Simulation summary

AlGaSb2(110) covered by MoIr was studied in r2SCAN with HSE06 band edges (remark: this method failed its lab check), where its Schottky barrier height for electrons equals 0.36 eV and its Schottky barrier height for holes equals 0.49 eV.
Pa(110)/MgF2(101) was studied in r2SCAN+rVV10 (remark: this method failed a lab check: work of separation), where its work of separation W_sep equals 0.83 J m-2.
Within r2SCAN+rVV10 with dielectric-dependent hybrid r2SCAN band edges, cubic CdS(110) on a CuInSe2(110) substrate (remark: this method missed its lab check) is found to have a conduction band offset (CdS relative to CuInSe2) of 0.40 eV. As measured, the interface of CdS with CuInSe2 has a conduction band offset of 0.31 eV (in size, (001) face, CdS on decapped CuInSe2(001), photoemission).
Within r2SCAN+rVV10, Fm-3m PbS(100) on Amm2 BaTiO3(100) is found to have a work of separation W_sep of 1.41 J m-2, a closest atomic contact across the interface of 2.57 Å and an interface dipole potential step ΔV of -0.54 eV.